{"compound": "rhombohedral KNa2BiBr6", "space_group": "R3", "method": "r²SCAN+rVV10", "average electron effective mass [m0]": 2.50}
{"compound": "monoclinic BiCo3O8", "space_group": "P2_1", "method": "r²SCAN+U", "average electron effective mass [m0]": 16.00}
{"compound": "Zn2AsAt", "space_group": "I-42d", "method": "r²SCAN+rVV10", "average electron effective mass [m0]": 0.09}
{"compound": "orthorhombic MgH4C4O6", "space_group": "I222", "method": "r2SCAN", "average electron effective mass [m0]": 3.90}
{"compound": "orthorhombic Rb2B2S5", "space_group": "Pnma", "method": "r²SCAN+rVV10", "average electron effective mass [m0]": 1.90}
{"compound": "tetragonal TaO(PO4) (tantalum oxyphosphate)", "space_group": "P4/n", "method": "r2SCAN", "average electron effective mass [m0]": 1.90}
{"compound": "tetragonal MgInVO4", "space_group": "P4_122", "method": "r²SCAN+U", "average electron effective mass [m0]": 0.49}
{"compound": "C10H13Br2N", "space_group": "Fdd2", "method": "r²SCAN+rVV10", "average electron effective mass [m0]": 5.10}
{"compound": "orthorhombic CaTi2O4", "space_group": "Pnma", "method": "r²SCAN+U", "average electron effective mass [m0]": 3.40}
{"compound": "LiIO3", "space_group": "P42/n", "method": "r2SCAN", "average electron effective mass [m0]": 2.40}
{"compound": "δ-cesium lead iodide", "space_group": "Pnma", "method": "r²SCAN+rVV10", "average electron effective mass [m0]": 0.58}
{"compound": "triclinic GeSi15", "space_group": "P1", "method": "r2SCAN", "average electron effective mass [m0]": 0.27}